Calculated properties

According to SOGGA11, TaSi6C7 (R3m) has a density of states within about 0.4 eV of the Fermi level of 0.158 states/eV per atom.
According to HSE06, a neutral Ti-on-Al antisite (next to 8 Al and 4 Nb) in Ti3Nb3Al10 (Cmmm) (32-atom cell) has a density of states within about 0.4 eV of the Fermi level of 0.405 states/eV per atom.
According to GGA-PBEsol, a neutral S vacancy (site 1 of 8) in a sheet of Nb2SnPtS8 (36 atoms per supercell) has a density of states within about 0.4 eV of the Fermi level of 0.325 states/eV per atom.
According to HSE06, a neutral Zr vacancy in In5Co2Zr2Hf2 (P2/m, No. 10) (33 atoms per supercell) has a density of states within about 0.4 eV of the Fermi level of 0.431 states/eV per atom.